optB88-vdW//rev-vdW-DF2 gives CH₃C(CH₂)CH₃ adsorbed on the Al/Co-terminated CoAl(110) surface (remark: the same calculation in rev-vdW-DF2 missed its lab check on binding energies) a harmonic-oscillator adsorption free energy at 10 Pa, 200 °C of 0.23 eV, a harmonic-oscillator adsorption free energy at 10 Pa, 300 °C of 0.51 eV and a harmonic-oscillator adsorption free energy at 10 Pa, 400 °C of 0.78 eV.
rev-vdW-DF2 gives Mo(cyclo[CCHCHCHCH])Cp adsorbed on Mo/N-terminated β-Mo2N(001) (remark: this method missed its lab check) a formation energy w.r.t. Mo(s) + CH₄(g) + H₂(g) of 8.86 eV.
HSE06 gives migration of the B_{Ga}–V_{Ga} pair in β-Ga₂O₃ (path: the lowest for long-range travel along one line, charge -3) (remark: a rival form or path lies close; not checked against measurements) a ΔVm (> 0 if the migration barrier rises under compression) of -1.2 Å^3, a dE_m/dε for in-plane biaxial strain, (001) plane (ε > 0 in tension) of -4 meV/% and a strain sensitivity of the diffusion (migration) barrier, ∂Em/∂ε, uniaxial stress along [100], tension positive of 6 meV/%.
r²SCAN+rVV10 predicts that a slab model of the orthorhombic Pca21 ZrO₂ (111) surface (free-standing, 5 cation layers) (polar axis c, with 6 H2O taken up on each face per 46 Å² cell) (remark: not checked against measurements) has an ECN of cation layer 1 from the P+ surface of 6.4, an ECN of cation layer 2 from the P+ surface of 6.5, an ECN of cation layer 3 from the P+ surface of 6.5, an ECN of cation layer 4 from the P+ surface of 6.5 and an ECN of cation layer 5 from the P+ surface of 6.6.